Computed values

Formula & Case & Method & Largest local d moment surviving at long times in the paramagnet [μB] & Largest instantaneous d-electron local moment [μB] \\
\hline
stannite Cu$_2$CdSiTe$_4$ & vanadium-for-cadmium substitution, 1 in every 4 substituted & PBEsol+DMFT & 3.385 & 3.538 \\